## tetragonal CdCl2 (cadmium(II) chloride) (space group P-4m2, No. 115)
r2SCAN+D3(BJ) results
lattice parameter along the a axis: 4.074 Å
mass per unit volume: 3.624 g/cm3
mean NN distance: 2.482 Å
measured: CdCl2 (R-3m): density 4.05 g/cm³ (298 K)

## hexagonal ordered Ge0.75Si0.25 (space group P63mc, No. 186)
DFT (PBE) results
lattice parameter along the a axis: 4.012 Å
unit-cell edge length c: 13.17 Å
mass per unit volume: 4.451 g/cm3
mean NN distance: 2.453 Å
minimum pair distance r_min (H atoms omitted): 2.447 Å